PtTe2 (P63mc), sheet, 1 layer | SG4 | ionization potential: 4.56 eV
wurtzite boron nitride | PBEsol | calculated widest gap near the Fermi level: 4.963 eV | calculated gap between filled and empty levels: 4.963 eV [experiment: BN (phase not stated): band gap = 6.4 eV (300 K, indirect)]
(010) GaAl$_{2}$P$_{2}$Sb surface (#8), 8.0 Å film | r²SCAN | surface energy: 0.76 J/m²
VCo$_{2}$NiSi$_{5}$ (#156), $\mathrm{Ge_{Si}}$ (site 1 of 5), 1 in 20 | r²SCAN+rVV10 | density of states within about 0.4 eV of the Fermi level: 0.261 states/eV per atom
(11$\bar{2}$0) BaCuZn$_{2}$ surface (#166), 6.4 Å film | WC | work function: 2.43 eV
lithium cobalt phosphate (LiCoPO$_{4}$) (#15), neutral $\mathrm{P_{Li}}$, 42-atom cell, from the pure elements | r²SCAN+rVV10 | defect formation energy: 7.02 eV
TiW$_{2}$Mn (#216) | optB86b-vdW | density of states within about 0.2 eV of the Fermi level: 0.628 states/eV per atom | mean Fermi velocity: 4.580 10⁵ m/s
CeSbTe, (001) film, about 9 Å thick | r²SCAN | net moment: 0.30 μB per atom